Simulation summary

compound & symmetry & case & theory & remark & energy relative to the Cm ordering with 67% unlike pairs [meV atom⁻¹] \\
\hline
Ag2CdSnSTe3 & Cm & Cm order with 50% unlike pairs & MS-B86bl & doubtful: it includes the strain energy of another functional's geometry & 0.825 \\
HgLi2SiSSe3 & #8 & Cm configuration, 50% heteroatomic pairs & HSE06 hybrid DFT & - & 5.992 \\